With r2SCAN+rVV10, we obtain for Fr2LiTaS4 (Fddd) a number of 5d electrons per tantalum atom in filled states of 3.7, a number of 3p electrons per sulfur atom in filled states of 4.8 and an occupied S 3p band centre relative to the VBM of -1.44 eV.

With DFT-r2SCAN, we obtain for TiCrRhAl (F-43m) a reflectance at 450 nm of 50 %, a reflectance at 550 nm of 54 %, a reflectance at 633 nm of 55 % and a reflectance at 650 nm of 55 %.

With DFT-r2SCAN, we obtain for Ba2PdPtGa6 (R-3m) a bulk modulus B0 of 74 GPa.

Calculations on Rb3NaMg2Br8 (P-3m1) with r2SCAN+rVV10 shifted to the HSE06 gap yield a static refractive index n(0) of 1.65, a high-frequency dielectric constant of 2.73, an index of refraction n for 589 nm light of 1.68, an optical anisotropy Δn in the long-wavelength limit of 0.021, an optical birefringence at 589 nm of 0.021 and an Abbe coefficient of 37.